Task: estimate the hybrid DFT (HSE06) result for a defect pair of a Ga atom occupying a Si lattice site and an O atom occupying a C lattice site in 4H-SiC (4H polytype, charge 0, spin 1/2, on the hexagonal site of Si and the quasi-cubic site of C, about C1 symmetry, nucleus: Si with 3 C at 1.85 Å, with the most spin) (remark: the isotropic part lacks core polarization).
Answer: ²⁹Si principal hyperfine coupling constant (smallest in magnitude) -176 MHz, middle principal silicon-29 HFC value by magnitude -176 MHz and ²⁹Si A-tensor eigenvalue of greatest magnitude -343 MHz

Q: What does hybrid DFT (HSE06) give for a defect pair of substitutional Se and a F interstitial defect in diamond cubic Si in Fd-3m (charge 0, spin 1/2, about Cs symmetry, nucleus: Si with 4 Si at 2.34 to 2.36 Å, 5.79 Å from the atom with the most spin, mean of 2 alike) (remark: probably depends on the cell's size; sensitive to the k-mesh; the isotropic part lacks core polarization)?
A: The ²⁹Si principal hyperfine coupling constant (smallest in magnitude) is -16.0 MHz, the middle principal silicon-29 HFC value by magnitude is -16.2 MHz and the ²⁹Si A-tensor eigenvalue of greatest magnitude is -16.7 MHz.